Computed values

We ran scalar-relativistic r²SCAN on a free pair of neutral krypton and bismuth atoms (zero of energy at infinitely separated atoms, lowest electronic state obtained) (remark: not checked against measurements; lacks spin-orbit coupling, which matters here) and found that its interaction energy (1.1 Å apart) is 185.7 eV, its interaction energy (1.2 Å apart) is 125.9 eV, its interaction energy (1.3 Å apart) is 86.92 eV, its interaction energy (1.4 Å apart) is 60.65 eV, its interaction energy (1.5 Å apart) is 42.59 eV and its interaction energy (1.6 Å apart) is 30.03 eV.
When V_Si in 3C-carborundum (space group F-43m) (spin state with total moment 1 μB for defect charge +1 and 0 μB for defect charge 0) is calculated with DD-r²SCAN (remark: the same atoms are lower as another defect; may be a broken-symmetry spin state; the spin is unsure; such values missed their lab check), the vertical emission energy if radiative (electron capture at charge +1) is 2.30 eV and the vertical photoionization energy (hole release from charge +1) is 0.30 eV.
We ran harmonic transition-state theory on optB88-vdW//rev-vdW-DF2 on the Mo(CO)6* + O* → Mo(CO)5* + CO2* step on the (111) surface of Mo (remark: the same calculation in rev-vdW-DF2 missed its lab check on barriers) and found that its log10 of the backward rate constant in s⁻¹ (300 °C, per site at unit coverages) is -1.3.
We ran ωB97X-D3(BJ) on gas-phase protolytic ligand exchange between TiI4 and HN(CH3)2 forming Ti(N(CH3)2)I3 and HI and found that its Ti-I distance (reacting bond in the first reactant) is 2.49 Å, its Ti-I Mayer bond order (reacting bond in the first reactant) is 1.33, its Hirshfeld charge on the Ti in the first reactant is 0.17 e, its H-N distance (reacting bond in the second reactant) is 1.01 Å and its H-N Mayer bond order (reacting bond in the second reactant) is 0.98.